First-principles data

When Ca2Cd3Se4Te (Cm) (+2.25% uniaxial strain along [100], other dimensions held) is calculated with HSE, the theoretical VBM–CBM gap is 1.3 eV.
When WRh2 (Cmcm) is calculated with GGA-PBEsol (remark: without LO-TO splitting), the highest Γ-point phonon frequency is 246 cm-1.
We ran HSE06+D3 on H5NBr2 (Imm2) and found that its mass per unit volume is 2.297 g cm⁻³, its average nearest-neighbor distance is 1.273 Å, its a-axis lattice constant is 5.837 Å, its lattice parameter b is 6.131 Å, its length of lattice vector c is 7.227 Å and its average distance from the Br site to its first coordination shell is 1.772 Å.
We ran HSE on HgTe (P3221) (-2% biaxial strain in the (11-20) plane) and found that its a-axis lattice constant is 4.649 Å, its length of lattice vector c is 10.12 Å, its mass per unit volume is 8.494 g cm⁻³, its average nearest-neighbor distance is 2.703 Å, its distance from mercury to the closest atom in its first coordination shell is 2.702 Å and its largest Hg–ligand distance in the first coordination shell is 2.705 Å. In experiments on unstrained HgTe (F-43m), the density is 8.081 g/cm³ (single crystal, 290 K).
When KCuCl2 (I-42d) (-0.75% biaxial strain in the (001) plane) is calculated with DD-RSH-CAM, the theoretical VBM–CBM gap is 5.3 eV.
We ran WC on Ca3PtAl3Sn2 (P-62m) (remark: doubtful: the average over energy may be far from the value at the Fermi level itself, and can even change the other way) and found that its near-Fermi-level density of states (DOS, window half-width ≈ 0.2 eV) is 0.367 states/eV per atom.
When CsRb2ReO4 (I-4) (+0.8% (001) biaxial strain) is calculated with HSE, the theoretical VBM–CBM gap is 3.3 eV.
We ran PET-OMAD-S+D3(BJ) (machine-learned potential) on ordered InP0.8As0.2 (I-4m2) and found that its C44 is 40.56 GPa, its Poisson's ratio (Hill) is 0.308, its calculated Vickers hardness (empirical relation) is 4.451 GPa, its longitudinal sound speed in the polycrystalline material is 4.569 km/s, its shear sound speed (polycrystalline) is 2.406 km/s and its Debye temperature Θ_D from the average sound velocity is 273.2 K.